Simulation summary

| Formula | Symmetry | Theory | Electronic density of states near the Fermi level (within about 0.2 eV) [states/eV per atom] |
|---|---|---|---|
| rhombohedral niobium molybdenum sulfide (NbMoS<sub>4</sub>) | R3m | v2-sregTM | 0.452 |